Calculated properties

[r2SCAN] the Σ57 (871)[-111] symmetric tilt grain boundary in bcc Mo (remark: not checked against measurements): work of separation per unit area = 4.72 J/m²